DFT results

| Compound | Symmetry | Method | Remark | Energy of mixing from La2Pd4Zn3Ge3 and La2Ni4Zn3Ge3 in the P6/mmm structure [meV/atom] |
|---|---|---|---|---|
| trigonal La₂Ni₂Pd₂Zn₃Ge₃ | No. 164 | GGA-PBE | doubtful: it includes the strain energy of another functional's geometry | 20.13 |